First-principles data

1. TaPt (space group Pmma): r2SCAN+SOC formation enthalpy -0.66 eV per atom
2. SiC (space group Amm2): PBEsol formation enthalpy 0.16 eV per atom [measured: SiC (phase not stated): formation enthalpy = -65.3 kJ/mol (298 K)]
3. Ti2MoWAg6Al6 (space group Fmmm): PBEsol formation enthalpy 0.11 eV per atom
4. Pt6Pd2Cu (space group P-6m2): MS-B86bl formation enthalpy 0.00 eV per atom
5. LiTiSi2O6 clinopyroxene (space group C2/c): PBEsol formation enthalpy -2.79 eV per atom
6. B4AsP3 (space group P-43m): r2SCAN formation enthalpy -0.38 eV per atom
7. InGa4PSb4 (space group R3m): HSE06 (remark: doubtful: it includes the strain energy of another functional's geometry) formation enthalpy -0.21 eV per atom
8. W4Re3MoSn4 (space group Amm2): r2SCAN+rVV10 formation enthalpy 0.09 eV per atom